[r2SCAN with hybrid band edges] amorphous Er0.5Ta0.5O1.71N0.19 on 4H-SiC (remark: a learned potential made the glass; this method failed a lab check: barrier for electrons; 4f levels left out): barrier height for electrons going from the semiconductor to the insulator = 0.118 eV
[r2SCAN+rVV10 with HSE06 band edges] hexagonal NbN(10-11) on top of Ba3V2O8(01-12) (remark: this method failed a lab check: a barrier's change between two metals on one substrate): n-type barrier height = 0.640 eV, p-type barrier height = 4.70 eV
[r2SCAN+rVV10 with HSE06 band edges] NiTe2/ML α-In2Se3 (octahedral In down) junction (remark: this method failed a lab check: a barrier's change between two contacts, against spectra): n-type barrier height = -0.295 eV, p-type barrier height = 1.83 eV
[r2SCAN+rVV10 with HSE06 band edges] Ta(111)/ML antimonene junction (remark: the sheet didn't stay whole; this method failed a lab check: a barrier's change between two contacts, against spectra): n-type barrier height = 1.13 eV, p-type barrier height = 0.336 eV
[r2SCAN+rVV10 with HSE06 band edges] Pm-3m ZrRu(110) on R-3c GaBO3(10-11) (remark: this method failed a lab check: a barrier's change between two metals on one substrate): n-type barrier height = 1.76 eV, p-type barrier height = 4.55 eV
[r2SCAN+rVV10 with HSE06 band edges] AuAl2(111)/ML SnS junction (remark: the sheet didn't stay whole; this method failed a lab check: a barrier's change between two contacts, against spectra): n-type barrier height = 0.841 eV, p-type barrier height = 1.30 eV
[r2SCAN+rVV10 with HSE06 band edges] P21/c Pd7Se2(001) on P-43m Cu3TaSe4(100) (remark: this method failed a lab check: a barrier's change between two metals on one substrate): n-type barrier height = 1.23 eV, p-type barrier height = 1.16 eV
[r2SCAN+rVV10 with HSE06 band edges] YZn(111) on top of PbCl2(001) (remark: this method failed a lab check: a barrier's change between two metals on one substrate): n-type barrier height = 0.847 eV, p-type barrier height = 3.41 eV